Simulation summary

We ran CCSD(T)//ωB97X-D3(BJ) on Sn(OH)(g) + e⁻ → Sn(g) + OH⁻(g) (remark: not checked against measurements; an atom's spin-orbit lowering may be too small) and found that its thermochemical threshold energy at 0 K is 1.94 eV.

We ran CCSD(T)//ωB97X-D3(BJ) on H-atom loss on electron ionization of gaseous RuHF (products: RuF⁺ + H + 2 e⁻) (remark: not checked against measurements; a ground state's spin is unsure) and found that its thermochemical threshold energy at 0 K is 11.00 eV.

When the gas-phase dissociative electron attachment e⁻ + Nb(OEt)2 → Nb(OEt)⁻ + OEt is calculated with PBE0-D3(BJ)//ωB97X-D3(BJ) (remark: not checked against measurements; a structure keeps a stray imaginary mode), the thermochemical threshold energy at 0 K is 4.46 eV.

We ran ωB97M-V//ωB97X-D3(BJ) on gas-phase NH₂⁺ formation via e⁻ + TaCl₄(NH₂) → TaCl₄ + NH₂⁺ + 2e⁻ (remark: not checked against measurements) and found that its thermochemical threshold energy at 0 K is 14.68 eV.

We ran ωB97M-V//ωB97X-D3(BJ) on the polar dissociation of an isolated H₃PO₄ molecule to PO(OH)₂⁺ and OH⁻ by electron impact (parent molecule: phosphoric acid) (remark: not checked against measurements) and found that its thermochemical threshold energy at 0 K is 11.48 eV.

When the gas-phase dissociative ionization e⁻ + ZnMe(iBu) → Zn(iBu)⁺ + CH3 + 2 e⁻ is calculated with ωB97M-V//ωB97X-D3(BJ) (remark: not checked against measurements), the thermochemical threshold energy at 0 K is 9.88 eV.

We ran PBE0-D3(BJ)//ωB97X-D3(BJ) on the gas-phase ion-pair formation e⁻ + SbH2(OiPr) → SbH2⁻ + OiPr⁺ (rearranged) + e⁻ (remark: not checked against measurements) and found that its thermochemical threshold energy at 0 K is 6.97 eV.

We ran ωB97M-V//ωB97X-D3(BJ) on the dissociation of an isolated CrOBr molecule into CrO and Br⁻ upon capture of a free electron (remark: not checked against measurements) and found that its thermochemical threshold energy at 0 K is 0.42 eV.